| compound | case | functional | remark | reaction energy for dissociation at 0 K [eV] |
|---|---|---|---|---|
| gas-phase dissociation CF2=CFCH=CH2⁺ → CH2CHCFCF + F⁺ | parent molecule: 1,1,2-trifluoro-1,3-butadiene | ωB97M-V//ωB97X-D3(BJ) | not checked against measurements | 14.24 |